SnPbS₂ (space group R3̄m) / DFT (PBEsol) / theoretical band gap: 0.0 eV; vs measured: SnPbS2 (Pnma): optical gap = 1.05 eV
GeSi₅ (space group Imm2), +2% [001] uniaxial strain / GW (G0W0@PBE) / theoretical smallest direct gap: 1.618 eV
InYN₂ (space group Cmmm) / DFT (PBE) / theoretical band gap: 0.8 eV
MoSSe (space group P6̄m2) / vdW-DF-cx (remark: doubtful: it includes the strain energy of another functional's geometry) / energy relative to the P3m1 order: 2.136 meV/atom
PtFe₂Ru (space group P4/mmm), +1.6% [110] uniaxial strain / DFT (PBEsol) / density of states within about 0.4 eV of the Fermi level: 1.008 states/eV per atom / largest spin moment on one atom: 2.574 μB / energy relative to the unstrained cell: 2.342 meV/atom / uniaxial stress, positive in tension: 3.859 GPa
ScAu2P2As (space group P-6m2) / PBE+D3(BJ) / energy of formation: -0.1 eV/atom
Sn2TiTaO6 (space group Pmm2), +1% biaxial strain in the (001) plane / SevenNet-l3i5 (machine-learned potential) / energy relative to the unstrained cell: 2.079 meV/atom / mean in-plane stress, positive in tension: 2.479 GPa
PbGe₂SnTe₅ (space group P3m1), at 0.5 GPa / r²SCAN+rVV10 / theoretical band gap: 0.0 eV